First-principles data

Calculations on zinc impurity on a silicon site at a pure-edge Lomer dislocation in Si in Fd-3m (Burgers vector 1/2⟨110⟩, line along ⟨110⟩, glide plane (001), core structure: 5/7 ring, one defect per 15.4 Å of line) with r2SCAN (remark: the crystal between the cell's cores is strongly sheared) yield a dNN(Zn), bulk, q = -1 of 2.34 angstrom, a net charge on the zinc atom from Löwdin population analysis, for the bulk defect with total charge -1 of 1.25 e and a m_Hirshfeld(Zn) in the bulk, q = -1 of 0.12 Bohr magnetons.
Calculations on Zn_Ga at an (a+c)-type threading mixed dislocation in GaN in P6₃mc (slip vector 1/3⟨11-23⟩, slip plane (1-100), line sense [0001], minimum-energy core found, single defect in a cell 10.4 Å long along the line) with r2SCAN yield a dNN(Zn), bulk, q = -1 of 2.02 angstrom and a net charge on the zinc atom from Löwdin population analysis, for the bulk defect with total charge -1 of 1.50 e.